Simulation summary

* (11-20) PdSe surface (space group R3m, rhombohedral), 21.2-Å-thick slab: PBEsol surface energy σ 0.57 J/m2
* MgLaCuGa2 (space group I-4m2), (100) surface, 6.4 Å film: HSE06 (remark: doubtful: it includes the strain energy of another functional's geometry) surface energy σ 1.23 J/m2
* (11-20) CHf2N2V surface (space group P3m1, trigonal), 9.4-Å-thick slab: MACE-MPA-0 (machine-learned potential) surface energy σ 2.34 J/m2
* (110) Ba3N2OZn surface (space group P4/mmm, tetragonal), 5.7-Å-thick slab: r²SCAN surface energy σ 0.35 J/m2